Compound, System, Theory, Remark, Result
hydrolysis of the In–P bond in the InP cluster model In(OH)2(H2O)-PH2 by H2O in aqueous solution, "extra explicit H2O: 2, medium: pure water, reaction: hydrolysis", r2SCAN-D4/SMD//B3LYP-D4, this method missed its lab check; includes the metal's uptake of water; the metal may hold too few waters, G(TS2) − G(separated reactants) for the In–P bond-breaking step at 25 °C 29.9 kJ/mol; G(product complex) − G(separated reactants) at 25 °C 23.1 kJ/mol
Si-Si cleavage step in aqueous HF2⁻ etching of the silicon beneath the native oxide (modeled with the Si(OSiH3)(SiH3)2-SiH3 cluster), "3 additional explicit H₂O, etchant at 1 mol L⁻¹, associative reaction path", PBE0-D3(BJ)/SMD//B3LYP-D4, "this method missed its lab check; in ωB97M-V/SMD it lies below a neighboring minimum, so is no barrier from that side", "relative Gibbs energy of TS2 (Si-Si cleavage, 25 °C, separated reactants = 0) 83.9 kJ/mol; G_rel of the 3rd TS (2 H transfers, T = 25 °C, separated reactants as reference) 87.9 kJ/mol"